First-principles data

Within HSE06, BH<sub>4</sub>O<sub>8</sub>PSr<sub>2</sub> in I-4, No. 82 is found to have a theoretical smallest direct band-gap energy E<sub>g</sub>,dir of 7.57 eV.
Within RPBE, a (0001)-oriented InLi<sub>2</sub>Pd<sub>2</sub> surface in R-3m, No. 166 (remark: relaxed again to a volume 8% larger than its try's) is found to have an energy of oxygen adsorption with the revised Perdew–Burke–Ernzerhof (RPBE) functional of -0.03 eV, an adsorption energy of CO calculated with the RPBE functional of -0.97 eV and a RPBE adsorption energy difference ΔE_O − ΔE_CO of 0.93 eV.
Within r2SCAN, B<sub>144</sub>NiO<sub>23</sub> in P3m1, No. 156 is found to have a theoretical E<sub>gap</sub> of 1.9 eV.
The (0001) surface of Ta2CCl in R-3m was studied in r2SCAN, where its specific surface energy equals 0.0 J/m^2.
Within r2SCAN, Ge<sub>2</sub>LaPd<sub>2</sub> in I4/mmm, No. 139 is found to have a mass per unit volume of 8.48 g/cm^3, a formation energy ΔE<sub>cp</sub> relative to the most competing phases of -26 meV atom⁻¹, a cohesive energy of 4.86 eV atom⁻¹ and a DOS at the Fermi level of 0.52 per eV per atom.
Within r2SCAN+rVV10, a (110)-oriented GaLiSe<sub>2</sub> surface in I-42d, No. 122 is found to have an ionisation energy of 6.3 eV.
Within r2SCAN, Bi<sub>6</sub>O<sub>12</sub>Ru in P-1, No. 2 is found to have a maximum on-site magnetic moment of 1.06 μB, a magnetisation μ<sub>0M</sub> of 0.00 T, an abs((N_↑ − N_↓)/(N_↑ + N_↓)) at E<sub>F</sub> of 0.00 % and an energy by which FM order is favored over the best competing order of -5 meV per magnetic atom.
Within HSE06, Ca<sub>4</sub>Na<sub>6</sub>O<sub>26</sub>S<sub>6</sub> in P3, No. 143 is found to have a theoretical E<sub>gap</sub> of 6.0 eV.
Within r2SCAN, LiCa3YMg3S8 in R-3m is found to have a donor level depth E<sub>C</sub> − E<sub>D</sub> (hydrogenic model) of 49.5 meV, an effective donor Bohr radius a<sub>D</sub> of 10.3 Å and an effective static dielectric constant seen by a point charge of 14.0.
Within r2SCAN+rVV10, Bi4TeSe5 in R-3m is found to have a net spin moment of 0.0 μB/atom.
Lu<sub>2</sub>ReRu<sub>3</sub> in P6<sub>3</sub>/mmc, No. 194 was studied in r2SCAN, where its formation energy per atom equals -0.4 eV atom⁻¹.
Bi<sub>10</sub>Ge<sub>4</sub>O<sub>23</sub> in P1, No. 1 was studied in HSE06, where its theoretical smallest direct band-gap energy E<sub>g</sub>,dir equals 3.37 eV.
Within HSE06, La<sub>3</sub>O<sub>14</sub>Si<sub>4</sub>Y in P1, No. 1 is found to have a theoretical E<sub>gap</sub> of 6.8 eV.
AgMgPS<sub>4</sub> in Pna2<sub>1</sub>, No. 33 was studied in HSE06, where its theoretical smallest direct band-gap energy E<sub>g</sub>,dir equals 3.41 eV.
Ir<sub>3</sub>NiZn<sub>4</sub> in Im-3m, No. 229 was studied in r2SCAN, where its formation energy per atom equals -0.2 eV atom⁻¹.
Within the study of a defect (r2SCAN+rVV10, along one configuration coordinate), the Zn<sub>Ga</sub> defect in GaCH<sub>3</sub>Te in P312, No. 149 is found to have a RT width of the acceptor PL band of 0.25 eV and a Huang–Rhys parameter S of the defect center of 6.6.